{"formula": "Ti6Co7", "sg": "R-3m", "case": "(10-11) surface, 4.0 Å film", "xc": "r2SCAN", "remark": "doubtful", "calculated band gap [eV]": 0.00}
{"formula": "MnMgTeSe", "sg": "Pmm2, orthorhombic", "xc": "PBEsol+U+SOC", "calculated band gap [eV]": 1.03}
{"formula": "Al₂Ag₂TeSe₃", "sg": "Fmm2, orthorhombic", "xc": "HSE06", "calculated band gap [eV]": 1.51}
{"formula": "Au₂Nb(101̄0)", "sg": "P6/mmm, hexagonal", "case": "12.0 Å thick", "xc": "HSE06", "calculated band gap [eV]": 0.00}